Simulation summary

- Ta(NH2)Cl4* dissociation to Ta(NH)Cl4* + H* over ε-TaN(10-11) with N termination: harmonic transition-state theory on r2SCAN+rVV10//rev-vdW-DF2 (remark: the same calculation in rev-vdW-DF2 missed its lab check on barriers; a bond is so stretched that an adsorbate may be little more than its pieces; a lower path, on which other bonds change too, may exist; the barrier may be far too high, as the path may not begin at the reactant's lowest pose) log10 of the forward rate constant in s⁻¹ (200 °C) -0.9, log10 of the forward rate constant in s⁻¹ (300 °C) 1.7, log10 of the forward rate constant in s⁻¹ (400 °C) 3.5, log10 of the backward rate constant in s⁻¹ (300 °C, per site at unit coverages) -10.1
- the reaction SiBr* → Br* + Si* on Si-terminated NbSi2(10-12): harmonic transition-state theory on RPBE//rev-vdW-DF2 (remark: no saddle, as the path falls straight to the products) log10 of the forward rate constant in s⁻¹ (200 °C) 4.8, log10 of the forward rate constant in s⁻¹ (300 °C) 6.1, log10 of the forward rate constant in s⁻¹ (400 °C) 7.1, log10 of the backward rate constant in s⁻¹ (300 °C, per site at unit coverages) 5.8
- Al(C2H5)3(ads) → Al(C2H5)2(ads) + C2H5(ads) on Al3Ta(110) with Al termination: harmonic transition-state theory on r2SCAN+rVV10//rev-vdW-DF2 (remark: the same calculation in rev-vdW-DF2 missed its lab check on barriers; it probably has a faster way to split; an earlier saddle may be higher) log10 of the forward rate constant in s⁻¹ (200 °C) 11.8, log10 of the forward rate constant in s⁻¹ (300 °C) 12.2, log10 of the forward rate constant in s⁻¹ (400 °C) 12.3, log10 of the backward rate constant in s⁻¹ (300 °C, per site at unit coverages) 12.9, log10 of the reaction probability per collision from the gas (300 °C) 0.0
- TiCl4 + H → TiCl3 + HCl reaction with all species adsorbed on N/Ti-terminated TiN(100): harmonic transition-state theory on RPBE//rev-vdW-DF2 (remark: the saddle is only one stage's, and another may be higher; freeing the products takes more than this barrier; DFT didn't follow the whole path; a reactant or product has no intact minimum) log10 of the forward rate constant in s⁻¹ (200 °C, per site at unit coverages) -5.7, log10 of the forward rate constant in s⁻¹ (300 °C, per site at unit coverages) -2.3, log10 of the forward rate constant in s⁻¹ (400 °C, per site at unit coverages) 0.2